First-principles data

Task: estimate the PET-MAD-S 1.6 (machine-learned potential) result for a zirconium-for-titanium substitution (Zr(Ti)) (site 2 of 2) in Ti₃GaO [Cmcm, No. 63] (1 out of 18).
Answer: substitution energy E_sub 0.36 eV